* rearranged form of bare monoclinic ZrO2(001), after replacing 5.6 O per nm² by S, 1.07 nm² supercell: rev-vdW-DF2//r2SCAN+rVV10 (remark: a rebuilt layer, which a real surface needn't reach) vacuum-level shift ΔE_vac from the unmodified surface, with the slab-interior potential as reference 0.80 eV